## Sr$_9$Tl$_4$H [I4/m]
r2SCAN results
plasma energy: 1.41 eV
RMS Fermi velocity: 1.63 ×10⁵ m/s
resistivity–mean free path product (ρλ): 44.2 ×10⁻¹⁶ Ω m²
smallest principal plasma frequency: 1.36 eV
ω$_p$,max: 1.50 eV
best-axis ρλ: 38.4 ×10⁻¹⁶ Ω m²

## lanthanum cobalt nickel carbide La₂CoNiC [#123]
r2SCAN results
density of states at the Fermi level: 0.48 per eV per atom

## TiCrGaC [P$\bar{6}$m2]
r2SCAN results
molecular-field ordering temperature: 697 K
asymptotic Curie temperature: 696 K

## Ta$_2$VB$_6$ [P6/mmm]
r2SCAN results
smallest boron–boron separation d$_{min}$: 1.77 Å
d$_{NN}$(V–B): 2.31 Å
d$_{NN}$(Ta–B): 2.42 Å

## ScZr4Ni5Sn5 [R3m]
r2SCAN results
real part of the dielectric function at 633 nm: 15
ε″(633 nm): 19

## InVF$_3$ [Pm$\bar{3}$m]
HSE06 results
theoretical smallest direct gap: 2.28 eV

## Eu$_3$Sb$_5$O$_{12}$ [I$\bar{4}$3m]
r2SCAN results
stiffness matrix element C$_{11}$: 130 GPa
stiffness matrix element C$_{12}$: 32.1 GPa
stiffness matrix element C$_{44}$: 39.0 GPa

## Ca$_4$SiBi [C2/c]
r2SCAN results
d$_{NN}$(Ca–Si): 3.04 Å
d$_{NN}$(Ca–Bi): 3.31 Å

## KInGa$_2$Cl$_8$ [P$\bar{3}$m1]
r2SCAN+rVV10 results
volume per atom: 35.2 Å3/atom

## YRuCu [Imma]
r2SCAN results
smallest copper–copper separation d$_{min}$: 2.54 Å
smallest ruthenium–ruthenium separation d$_{min}$: 2.57 Å
d$_{NN}$(Y–Ru): 3.02 Å

## MgAg$_4$Au$_4$ [I4/mmm]
r2SCAN results
absorption cross section per particle volume (C$_{abs}$/V) for a small sphere immersed in water, 400 to 700 nm: 34 μm²/μm³
absorption cross section per particle volume (C$_{abs}$/V) for a small sphere immersed in water, 700 to 1350 nm: 1.2 μm²/μm³

## Tb$_3$O$_2$(SeO$_3$)$_2$Cl [Pnma]
r2SCAN results
mean Tb Bader volume: 13.7 Å³
mean Se Bader volume: 17.6 Å³
mean Cl Bader volume: 28.4 Å³
mean O Bader volume: 13.6 Å³